According to PBEsol, a superlattice of alternating (111) layers of perovskite SrTiO3 and BaTiO3 (alternating 1 and 3 cation planes, zero stress) (remark: not checked against measurements) has an energy relative to 0.25 perovskite SrTiO3 + 0.75 perovskite BaTiO3 of 20.1 meV per formula unit.